Calculated properties

## VNbO4 [C2/c]
r²SCAN results
atomic volume: 10.1 Å³ per atom

## Ag6ZnGa5 [C2/m], (010) face, t_film = 13.1 Å
r²SCAN+SOC results
work function φ: 4.31 eV

## MgCdZn2S4 [I-42m]
HISS results
calculated widest gap in the density of states around EF: 3.731 eV
calculated HOMO-LUMO energy gap ΔEHL: 3.731 eV

## Cs8K2Cu2O4TeS [I4/mmm]
HSE results
E_form: -1.05 eV per atom

## VGa2O4 [Imma], Hf on the vanadium site (Hf_{V}), site fraction 1/4
GGA-PBEsol results
density of electronic states g(E) within roughly 0.4 eV on either side of the Fermi level: 0.313 states/eV per atom
spin polarization near EF: 14.76 %
total spin magnetic moment of the cell: 2.799 Bohr magnetons
largest on-site spin moment: 1.953 Bohr magnetons

## Nb2WTiO8 [Cmmm], (100) face, t_film = 10.2 Å
r²SCAN+D3(BJ)-ATM results
work function φ: 3.97 eV

## clinopyroxene LiFeSi2O6 [C2/c], Mn on the Fe site (Mn_{Fe}), site fraction 1/4
r²SCAN+rVV10 results
remark: not the ground state
total spin magnetic moment of the cell: 19 Bohr magnetons
largest on-site spin moment: 4.048 Bohr magnetons

## Zr5TaCoGa2 [Ama2], pair in the far arrangement
PET-OMAD-S (machine-learned potential) results
defect–defect interaction energy (negative if attractive): 0.036 eV

## In2GaAl3Sb6 [P2]
r²SCAN results
lattice parameter a: 6.301 angstrom
b-axis lattice constant: 6.292 angstrom
unit cell dimension c: 9.936 angstrom

## SbSeCl [R-3m], sheet, 3 layers
HSE06+D3 results
calculated minimum direct energy gap: 1.530 eV
hole effective mass (harmonic mean over directions): 5.170 mₑ

## Nb4W2Mo3 [P-3m1], Sc on the Nb site (Sc_{Nb}) (14-fold site), site fraction 1/16
r²SCAN results
lattice parameter a: 4.553 angstrom
unit cell dimension c: 8.365 angstrom
mean dopant–neighbour distance over the 14 closest atoms: 2.998 angstrom
atomic volume change ΔΩ/Ω0: 0.295 %

## Ba2LaRuO6 [P-1], Lu on the Ba site (Lu_{Ba}), 12.5% Lu substitution
HSE results
remark: not the ground state; doubtful
calculated widest gap in the density of states around EF: 1.147 eV
calculated HOMO-LUMO energy gap ΔEHL: 1.147 eV
total spin magnetic moment of the cell: 11 Bohr magnetons